First-principles data

When the Ba2SnBi2(1 0 0) surface (Cmc2_1, #36) (9.4-Å-thick slab) is calculated with PET-MAD-S 1.6 (machine-learned potential), the surface energy per unit area is 0.53 J m-2.

When a free-standing 2D crystal of Mo2STe3 (Pmn2_1, #31) (1 monolayer) is calculated with hybrid DFT (HSE06), the calculated direct band gap is 1.582 eV.

We ran DFT (LDA) on a neutral missing arsenic atom (v(As)) (next to 2 Al and 2 In) in In3AlAs4 (P-4m2, #115) (relative to the pure elements, supercell of 32 atoms) (remark: doubtful: it includes the strain energy of another functional's geometry) and found that its formation energy is 3.18 eV.

When a neutral missing oxygen atom (v(O)) (2-fold site) in BaZnCr2O8 (R-3, #148) (relative to the pure elements, supercell of 36 atoms) is calculated with r2SCAN+rVV10, the formation energy is 3.10 eV.

We ran DFT-PBEsol on HfZrIrNi (F-43m, #216) and found that its calculated E_gap is 0.00 eV.

When Co7Cu (Imm2) is calculated with MACE-MPA-0 (machine-learned potential), the B0 is 186 GPa.

We ran PBEsol+DMFT on CoCu6Al3 (P3m1, #156) and found that its largest screened d-shell local moment in the paramagnetic phase is 0.473 Bohr magnetons and its maximum instantaneous local moment of a d shell is 1.466 Bohr magnetons.

We ran DFT (r2SCAN) on Cl substituting for Se (site 1 of 2) in Sc2Se3 (C2/m) (1 in 18) (remark: doubtful) and found that its ΔE_sub is -0.38 eV.

When CuAu11Si2 (Cm) (close pair) is calculated with DFT-PBEsol, the electronic DOS in a window of about ±0.4 eV centered on the Fermi energy is 0.314 states/eV per atom and the defect–defect interaction energy (negative if attractive) is 0.057 eV.

When a free-standing 2D crystal of bismuth sulfobromide (P2_1/m, #11) (3-layer-thick film) is calculated with rVV10, the CBM depth below vacuum is 5.25 eV.

We ran DFT-PBEsol on the Rh8Sn(1 1 0) surface (I4/mmm, #139) (11.5-Å-thick slab) and found that its work function is 5.07 eV.

We ran DFT (r2SCAN) on the (10-10) surface of CuIn6Sb2 (P-62m) (20.4 Å film) and found that its work function is 4.20 eV.

We ran hybrid DFT (HSE06) on Ni substituting for Se (3-fold site) in Bi2Se3O10 (C2/c) (1 in 6) (remark: doubtful: it includes the strain energy of another functional's geometry) and found that its ΔE_sub is 2.66 eV.

We ran hybrid DFT (HSE06) on the Ti3TaMo8(0 0 1) surface (Immm, #71) (9.5-Å-thick slab) and found that its electronic DOS in a window of about ±0.2 eV centered on the Fermi energy is 0.725 states/eV per atom.

When MnPtSe4 (C2/m, #12) is calculated with TM (remark: not the ground state), the magnetization M is 0.50 Bohr magnetons per atom.

When a free-standing 2D crystal of sodium hexachlorozirconate (R-3, #148) (2-layer-thick film) is calculated with HSE06+D3(BJ), the calculated direct band gap is 5.176 eV and the hole effective mass (harmonic mean over directions) is 4.687 mₑ.

We ran hybrid DFT (HSE06) on lead replacing titanium (Pb(Ti)) in Ti3Ni4 (R-3, #148) (sublattice concentration 1/12) (remark: doubtful: the cells may differ in a second way, such as a distortion that only some of them made, so their differences needn't come from the stated change) and found that its ΔE_sub is 0.84 eV.

When Ni substituting for Co (4-fold site) in Co2P (P-62m) (1 in 18) is calculated with DFT (r2SCAN) (remark: doubtful), the electronic DOS in a window of about ±0.4 eV centered on the Fermi energy is 0.654 states/eV per atom, the spin polarisation near the Fermi level is -54.53 %, the M_tot per cell is 9.532 Bohr magnetons and the max. atomic spin moment ms is 1.328 Bohr magnetons.

When La4Al2O (I4/mmm, #139) is calculated with TM, the volume is 28.0 Å³/atom.

When Rh2CoCu2Al5 (Amm2, #38) is calculated with EV93, the magnetization M is 0.05 Bohr magnetons per atom.

When the (101) surface of Ta5Rh4Pd (P4/mmm) (11.2 Å film) is calculated with DFT-PBEsol, the surface energy per unit area is 2.88 J m-2.

We ran DFT-PBEsol on a neutral missing cadmium atom (v(Cd)) (site 1 of 6) in Cd6S4SeTe (P3m1, #156) (36 atoms/cell) (remark: doubtful: the moment doesn't fit the electron count, so bands are partly filled on this k-mesh) and found that its M_tot per cell is 0.667 Bohr magnetons and its max. atomic spin moment ms is 0.124 Bohr magnetons.

We ran hybrid DFT (HSE06) on the ScNb2O6(0 1 0) surface (P2_1/c, #14) (4.8-Å-thick slab) (remark: doubtful: the k-points may have missed a band edge, or a crossing of bands) and found that its calculated direct band gap is 0.517 eV.

When antimony replacing sulfur (Sb(S)) (3-fold site) in K2SrZn2S4 (C2/m, #12) (sublattice concentration 1/24) is calculated with DFT (LDA) (remark: doubtful: it includes the strain energy of another functional's geometry), the ΔE_sub is 3.34 eV.

We ran r2SCAN+D3(BJ) on the tetragonal yttrium niobate(0 0 1) surface (10.9-Å-thick slab) and found that its surface energy per unit area is 1.20 J m-2.

We ran MACE-MPA-0 (machine-learned potential) on a neutral Ru-on-Ga antisite in Ru2PtGa4 (I4/mmm) (28-atom cell, from the pure elements) and found that its formation energy is 2.02 eV.

We ran DFT (r2SCAN) on Sb substituting for Pb in Y3PbC (Pm-3m) (1 in 8) and found that its ΔE_sub is -0.31 eV.

When a neutral missing tellurium atom (v(Te)) in Y5SnTe4 (I4/m, #87) (30 atoms/cell) is calculated with DFT (r2SCAN), the avg. 1NN radial relaxation around the defect (+ outward, − inward) is -0.090 Å and the largest displacement of a host atom is 0.119 Å.

We ran DFT-PBEsol on the Ti5Co6Ni(0 0 1) surface (Immm, #71) (17.8-Å-thick slab) and found that its surface energy per unit area is 2.41 J m-2.

When Ti4Ru8Sn3Ge (Pm-3m, #221) is calculated with PET-MAD-S 1.6 (machine-learned potential), the volume is 14.9 Å³/atom.

When ruthenium replacing iron (Ru(Fe)) (13-fold site) in Fe5Al8 (I-43m, #217) (sublattice concentration 1/10) is calculated with WC (remark: doubtful: it includes the strain energy of another functional's geometry), the ΔE_sub is -0.40 eV.

We ran DFT (r2SCAN) on the WMo2Co2(1 1 0) surface (I4mm, #107) (10.9-Å-thick slab) and found that its electronic DOS in a window of about ±0.2 eV centered on the Fermi energy is 0.737 states/eV per atom, its spin polarisation near the Fermi level is -30.23 % and its max. atomic spin moment ms is 1.647 Bohr magnetons.